According to transition-state theory with Eckart tunneling on ωB97M-V//ωB97X-D3(BJ), the ligand-exchange pathway from B(CH3)3 + Zn(C2H5)2 to B(CH2CH3)(CH3)2 + Zn(C2H5)(CH3) in the gas phase (remark: not checked against measurements) has a log10 of the high-pressure-limit rate constant (cm³ molecule⁻¹ s⁻¹) at 100 °C of -19.0, a log10 of the high-pressure-limit rate constant (cm³ molecule⁻¹ s⁻¹) at 200 °C of -18.3, a log10 of the high-pressure-limit rate constant (cm³ molecule⁻¹ s⁻¹) at 300 °C of -17.8 and a log10 of the high-pressure-limit rate constant (cm³ molecule⁻¹ s⁻¹) at 400 °C of -17.5.

At the ωB97M-V//ωB97X-D3(BJ) level, the gas-phase dissociation NiCl2(OH2)⁺ → NiCl2 + H2O⁺ (remark: not checked against measurements; spin-contaminated) shows a dissociation energy D_0 of 3.09 eV.

According to r2SCAN+rVV10, Si(OEt)4 adsorbed on fluorinated α-Al2O3(0001), with 15.3 bridging F per nm² (molecularly adsorbed at 0.73 per nm²) has a net charge of the adsorbed species by Bader partitioning of 0.04 e and a vacuum level shift upon adsorption of -0.15 eV.

According to r2SCAN+rVV10, GeH4/Ge(100)-p(2×2), clean surface with buckled dimers (molecularly adsorbed at 0.78 per nm²) (remark: at best metastable, as a reacted form is lower in r2SCAN+rVV10) has a shortest H_ads–Ge_surf bond distance of 1.96 Å and a largest Δd(Ge-H) on adsorption of 0.070 Å.

At the PBEsol on r2SCAN geometries level, Cd-site In at the (111) ISF in cubic CdTe (space group F-43m) (in the q = +1 charge state) (remark: not checked against measurements) shows a dopant segregation energy at the site closest to the fault plane, taken from the side of the polar fault with the lower dopant energy, negative values meaning segregation is favored of 0.005 eV and a dopant segregation energy at the most favorable site near the fault, taken from the side of the polar fault with the lower dopant energy, negative values meaning segregation is favored of 0.002 eV.

At the r2SCAN+rVV10 level, the etch step (*Ge)2(*SiH)GeH + Br(g) → (*Ge)2(*SiH)Ge• + HBr(g) (Br• taking H) on Si0.5Ge0.5(100)(2×1) with two H per dimer (one on each atom) (in-plane cell area of 1.22 nm²) (remark: this method missed its lab check on barriers; no saddle was found; one random arrangement of the alloy; semilocal DFT tends to lower or remove radicals' barriers) shows a kinetic barrier from the starting point of the reaction pathway of 0.00 eV and a ΔE_overall (maximum of later-state minus earlier-state energy, incl. desorption) of 0.28 eV.

According to PBEsol (partly with r2SCAN force constants) + T-matrix and Boltzmann transport, a carbon atom occupying an oxygen lattice site in baddeleyite-type HfO2 (three-coordinate oxygen site, charge state -2, defect density 1 × 10^20 cm^-3, without electron-phonon scattering, orientationally averaged) (remark: the same calculation in r2SCAN missed its lab check on dopants that give free carriers; the defect's scattering is probably a little low; the host's anharmonic force constants fit less well than usual) has a LTC at 300 K with the defect modelled solely by changes in interatomic force constants of 10.8 W/mK.

According to binary-encounter-Bethe (BEB) theory on Hartree-Fock orbitals with an ωB97M-V threshold, gaseous NiCl2(py) (name: dichloro(pyridine)nickel) (remark: not checked against measurements; Hartree-Fock's electronic state may differ from DFT's) has a 70 eV total electron ionisation (EI) cross-section of 19.8 Å², a 100 eV total electron ionisation (EI) cross-section of 19.5 Å², a 200 eV total electron ionisation (EI) cross-section of 15.9 Å², a 500 eV total electron ionisation (EI) cross-section of 9.65 Å² and a 1000 eV total electron ionisation (EI) cross-section of 5.96 Å².

At the r2SCAN meta-GGA level, a ruthenium atom occupying an aluminum lattice site in monoclinic ordered In0.125Al0.875N (space group Cm) (ordered alloy, Wyckoff position 4b, coordinated by 4 N at an average distance of 1.90 Å) shows a Bader charge on Ru for defect charge state q = +3 of 1.62 e, a Bader charge on Ru for defect charge state q = +2 of 1.45 e, a Bader charge on Ru for defect charge state q = +1 of 1.25 e, a Bader charge on Ru for defect charge state q = 0 of 1.01 e and a Bader charge on Ru for defect charge state q = -2 of 0.39 e.

At the detailed balance with unit sticking on optB88-vdW//rev-vdW-DF2 level, CH4(ads) on the mixed Si–Ti termination of C54-TiSi2(131) (unit cell edges a < b < c) (remark: the same calculation in rev-vdW-DF2 missed its lab check on binding energies) shows a common logarithm of the desorption rate coefficient k_des in s⁻¹ at 200 °C of 9.8, a common logarithm of the desorption rate coefficient k_des in s⁻¹ at 300 °C of 10.4 and a common logarithm of the desorption rate coefficient k_des in s⁻¹ at 400 °C of 10.9.

According to r2SCAN + T-matrix and Boltzmann transport, substitutional tantalum in diamond cubic Si (1 × 10^20 defects per cm^3, each with charge -1 and 2 unpaired electrons, no phonon scattering by free carriers) (remark: this method missed its lab check on dopants that give free carriers; leaves out scattering by the defect's spin or reorientation) has an average inverse relaxation time for phonon-defect scattering at 1 THz of 1.4 ns⁻¹, an average inverse relaxation time for phonon-defect scattering at 1.5 THz of 18 ns⁻¹, an average inverse relaxation time for phonon-defect scattering at 2 THz of 640 ns⁻¹, an average inverse relaxation time for phonon-defect scattering at 3 THz of 82 ns⁻¹, an average inverse relaxation time for phonon-defect scattering at 4 THz of 190 ns⁻¹ and an average inverse relaxation time for phonon-defect scattering at 6 THz of 130 ns⁻¹.

At the RPBE//rev-vdW-DF2 level, CHC overlayer on CsCl-structured RuSi(110) with both Ru and Si exposed (A = 0.97 nm²) (remark: not checked against measurements) shows an adlayer formation energy per adsorbate at 1.0/nm², with gaseous CH4 and H2 as reference states of 3.97 eV, an adlayer formation energy per adsorbate at 2.1/nm², with gaseous CH4 and H2 as reference states of 3.92 eV, an adlayer formation energy per adsorbate at 4.1/nm², with gaseous CH4 and H2 as reference states of 3.89 eV, an adlayer formation energy per adsorbate at 5.1/nm², with gaseous CH4 and H2 as reference states of 4.09 eV, an adlayer formation energy per adsorbate at 6.2/nm², with gaseous CH4 and H2 as reference states of 4.30 eV and an adlayer formation energy per adsorbate at 7.2/nm², with gaseous CH4 and H2 as reference states of 4.42 eV.

According to ωB97M(2)//PBE0-D3(BJ), the gas-phase reaction TeMe(NHMe) → TeMe + NHMe (remark: not checked against measurements; spin-orbit coupling is treated only roughly) has a ΔH_diss(298 K) of the bond of 199.7 kJ/mol.

According to DFT-LDA, SmAlO3 (perovskite) (equilibrium Pnma lattice, pseudocubic a, b, c from shortest to longest, single domain under constant strain at 0 K) has a zero-frequency relative permittivity along a of 17.4, a static εr along b of 19.0 and a static dielectric tensor component εcc of 19.0.

At the r2SCAN-D4//ωB97X-D3(BJ) level, the CoBr2⁺ + Br + 2e⁻ channel in electron ionization of gaseous CoBr3 (remark: not checked against measurements; a ground state's spin is unsure) shows a thermodynamic threshold (T = 0 K) of 11.63 eV.

According to rev-vdW-DF2 with HSE06 band edges, a zinc atom occupying an indium lattice site in bixbyite In2O3 (space group Ia-3) (24d site, coordinated by 6 O at 2.19 Å on average, elemental reservoirs) (remark: not checked against measurements) has a midgap formation energy of 2.33 eV and an energetically most favorable charge state, Fermi level halfway between VBM and CBM of 0.00 e.

According to a collision-limit estimate on ωB97M-V//PBE0-D3(BJ) with Lindemann falloff, the gas-phase reaction Al(CH3CH(CH2)CH3)2(EtCp) → Al(cyclo[C(CH2)CHCHCHCH])(CH3CH(CH2)CH3)2 + CH3 (remark: not checked against measurements) has a log k upper limit (base 10, k in s⁻¹) at 300 °C and 100 Pa N2 of -10.3.

At the DFT-LDA level, HfO2, tetragonal, S.G. P42/nmc, 6.25% of cation sites occupied by Ce (epitaxially strained to the (111) plane of the polar phase at +1% biaxial strain, in its own lowest-energy orientation, single Hf30Ce2O64 SQS) (remark: not checked against measurements; the tetragonal cell is distorted, and is tetragonal only on average) shows a mean electronic dielectric constant of 5.35.

At the CCSD(T)//ωB97X-D3(BJ) level, the gas-phase dissociative electron attachment e⁻ + CH2FCH=CH2 → CH2FCCH2⁻ (as loosely held pieces) + H (parent molecule: 3-fluoropropene) (remark: not checked against measurements) shows a thermodynamic threshold (T = 0 K) of 2.48 eV.

At the LDA on r2SCAN+rVV10 geometries level, a shorted capacitor of polar (Pca21) Hf0.5Zr0.5O2 (001) between Ti-ended TiN(111) electrodes (8 cation planes thick, ordered alloy, at +2% biaxial strain, rock-salt TiN strained to fit the film, abrupt single-domain model, polarization counted from cubic fluorite) (remark: the same calculation in HSE06 missed its lab check; a band edge is near the Fermi level in r2SCAN+rVV10, so carriers may spill into the film) shows an electron SBH at the interface on the tail side of the polarization vector of 0.61 eV, an electron barrier Φe at the interface with positive bound polarization charge of 0.27 eV, a φBp at the interface where P points from the electrode into the film of 3.38 eV and a Schottky barrier for holes ΦBp (P toward the contact) of 3.72 eV.

According to r2SCAN + Boltzmann transport with a constant mean free path, orthorhombic TiRuSi (space group Pnma) (relaxed using the r2SCAN functional, b the shortest axis and c the longest) (remark: not checked against measurements) has a transverse orbital magnetoresistance Δρ/ρ at Bλ = 100 T nm (averaged over three axes) of 1.6 %, a transverse orbital magnetoresistance Δρ/ρ at Bλ = 1000 T nm (averaged over three axes) of 58 %, an ordinary (orbital) longitudinal magnetoresistance averaged over three axes at a field–mean-free-path product of 100 T nm of 0.43 % and an ordinary (orbital) longitudinal magnetoresistance averaged over three axes at a field–mean-free-path product of 1000 T nm of 7.3 %.

At the r2SCAN meta-GGA level, tetragonal Ti2Ag (space group I4/mmm) (at the r2SCAN equilibrium geometry) shows a ρλ along the a axis at constant λ of 17.8 ×10⁻¹⁶ Ω m², a resistivity–mean free path product for transport along c, constant-λ approximation of 10.8 ×10⁻¹⁶ Ω m² and a ρ0λ from the directionally averaged conductivity in the constant-mean-free-path approximation of 14.6 ×10⁻¹⁶ Ω m².

According to ωB97M-V//ωB97X-D3(BJ), an intermediate of the gas-phase ligand exchange MoO2Cl2 + Al(N(CH3)2)3 → MoO2(N(CH3)2)Cl + Al(N(CH3)2)2Cl (S = 0, new bonds formed and old bonds not yet broken) (remark: not checked against measurements) has a ΔH(298 K) relative to separated reactants of -137.4 kJ/mol.

At the transition-state theory on rev-vdW-DF2//r2SCAN+rVV10 level, the etch step *NbOCl2 + *Cl → NbOCl3(g) (the Nb is an adatom, and takes Cl from the terrace) on Nb(110) whose terrace holds 0.8 Cl atoms per nm² (cell area 1.23 nm²) (remark: not checked against measurements; a higher saddle may lie on the way; the products lie above the transition state) shows a log10[k(25 °C)/s⁻¹] for crossing the barrier of 4.0, a log10[k(250 °C)/s⁻¹] for crossing the barrier of 7.7 and a log10[k(600 °C)/s⁻¹] for crossing the barrier of 9.6.